DFT results

formula; space group; case; method; bulk modulus [GPa]
TiNAt; Pmmn; on the lattice of HfNAt; vdW-DF2; 18
ScW5; C2/m; -; GGA-PBEsol; 245
Cr3Sn; Pm-3n; on the lattice of Cr3Al; BEEF-vdW; 335
Ni5In2Sn; I4/mmm; -; PET-OMat-S (machine-learned potential); 137